## Mo$_{3}$Se$_{6}$Te$_{2}$W (P$\bar{6}$m2), substitutional Sb impurity at the Te site, site fraction 1/6
rVV10 results
calculated largest E$_{g}$ near the Fermi energy: 0.307 eV
calculated E$_{LUMO}$ − E$_{HOMO}$: 0.000 eV

## Bi$_{3}$Mg$_{4}$ (I$\bar{4}$3d), neutral Bi vacancy, supercell size: 28 atoms
r²SCAN+SOC results
DOS within ~0.4 eV of E$_{F}$: 0.257 states/eV per atom

## HfTiZnGa (I-4m2)
r2SCAN results
average volume per atom: 16.6 A^3/atom

## NaSnF2Cl (P21/m), (001) surface, 7.7 Å film
PBEsol results
average nearest-neighbor distance: 2.288 Å
slab thickness d between the centres of the outermost atoms: 6.018 Å
shortest interatomic distance d$_{min}$: 2.067 Å

## Au$_{3}$MgPd$_{3}$ (P6$_{3}$/m)
PET-OMat-S (machine-learned potential) results
bulk modulus: 129 GPa

## dititanium carbide (I4$_{1}$/amd), substitutional Mg impurity at the Ti site, site fraction 1/16
PET-MAD-S 1.6 (machine-learned potential) results
substitution energy: 1.80 eV

## AlAsGa$_{3}$N$_{2}$P (Pm)
PBEsol results
average volume per atom: 15.6 A^3/atom

## Cd$_{2}$HgMg$_{3}$Te$_{6}$ (Cm)
GW (G0W0@r²SCAN) results
calculated largest E$_{g}$ near the Fermi energy: 1.907 eV
calculated E$_{LUMO}$ − E$_{HOMO}$: 1.907 eV

## CoPTe (P2$_{1}$/c), (010) face, 11.5 Å thick layer
OFR2 results
remark: doubtful: it includes the strain energy of another functional's geometry
γ$_{surf}$: 1.17 J/m2

## NbW3S2Se6 (Imm2)
LDA results
DOS within ~0.4 eV of E$_{F}$: 0.346 states/eV per atom

## HfMoN$_{6}$Ti$_{4}$ (C2/m), (100) face, 9.1 Å thick layer
r2SCAN results
work function Φ: 3.42 eV

## CdH$_{3}$I$_{3}$S (P1), nanosheet, 1 ML
HSE06+D3 results
energy of cleavage: 0.11 J/m2

## CMo$_{4}$N$_{4}$Ta (P3m1), substitutional O impurity at the C site, site fraction 1/4
SOGGA results
DOS within ~0.4 eV of E$_{F}$: 0.443 states/eV per atom

## Ca$_{2}$Rh (I4/mcm)
r²SCAN+SOC results
average volume per atom: 25.7 A^3/atom

## BaCu$_{3}$S$_{3}$ (R$\bar{3}$), neutral S-on-Cu antisite defect, 28-atom supercell, referenced to the pure elements
PBEsol results
E$_{f}$: 1.78 eV

## PdRh$_{5}$Se$_{8}$ (F222), substitutional I impurity at the Se site (next to 1 Pd and 3 Rh), site fraction 1/16
OFR2 results
remark: doubtful: it includes the strain energy of another functional's geometry
substitution energy: 0.57 eV

## Ag$_{3}$Pt$_{2}$Sc$_{3}$ (P$\bar{6}$2m), (10$\bar{1}$0) face, 12.5 Å thick layer
HSEsol results
work function Φ: 3.64 eV

## V2Rh3Pt (Cmmm)
MACE-MPA-0 (machine-learned potential) results
average volume per atom: 14.2 A^3/atom

## LiRbSe$_{2}$Zn (I$\bar{4}$m2)
PET-OMAD-S (machine-learned potential) results
bulk modulus: 27 GPa

## Y4InSe3 (I4/mmm), neutral H interstitial, 32-atom cell
r2SCAN results
maximum change in position of a host atom: 0.179 Å

## CuGaHf$_{4}$ (P4/mcc)
PET-OMat-S (machine-learned potential) results
c$_{44}$: 49.21 GPa
polycrystalline Poisson's ratio ν (Hill average): 0.380
v$_{L}$ (polycrystal): 3.502 km/s
v$_{t}$ (polycrystal): 1.541 km/s
Debye temperature derived from elastic moduli: 193.2 K

## F$_{6}$FeY (C2/m), (100) face, 10.5 Å thick layer
PBEsol results
maximum local spin moment: 4.034 μB

## SrMgAgAl2 (Imm2), neutral Sr vacancy, 25-atom cell
r²SCAN+D3(BJ) results
DOS within ~0.4 eV of E$_{F}$: 0.472 states/eV per atom

## θ-Al2O3 (C2/m), W substituting for Al (4-fold site), 1 in 12
r2SCAN results
remark: doubtful: two programs disagree under PBEsol
maximum local spin moment: 1.506 μB

## Hf$_{2}$N$_{4}$ScZr (P2/m)
r2SCAN results
lattice parameter a: 5.551 Å
lattice parameter b: 3.201 Å
unit-cell parameter c: 5.556 Å

## In3Ga4AlAs8 (Pm)
HSE06 results
average nearest-neighbor distance around In (CN = 4): 2.601 Å

## Mo$_{3}$S$_{9}$SeW$_{2}$, nanosheet
PBEsol results
remark: doubtful
IP: 5.72 eV

## Cu$_{4}$O$_{4}$SSe$_{3}$Y$_{4}$ (I4mm)
MACE-MPA-0+D3(BJ) (machine-learned potential) results
enthalpy of formation: -2.07 eV/atom

## Al$_{2}$RuSc$_{3}$ (P4/mmm)
TM results
DOS within ~0.4 eV of E$_{F}$: 0.383 states/eV per atom

## Ta4Mo3Ir (Pmmm), neutral Ir vacancy, 32-atom cell, from the pure elements
MACE-MPA-0 (machine-learned potential) results
E$_{f}$: 3.37 eV

## MgNY$_{3}$ (Pm$\bar{3}$m)
PBEsol results
DOS within ~0.4 eV of E$_{F}$: 0.902 states/eV per atom

## ordered Sn$_{0.5}$Si$_{2.5}$N$_{4}$ (Pm), substitutional B impurity at the Si site (site 5 of 5), site fraction 1/10
r2SCAN results
calculated largest E$_{g}$ near the Fermi energy: 2.715 eV
calculated E$_{LUMO}$ − E$_{HOMO}$: 0.266 eV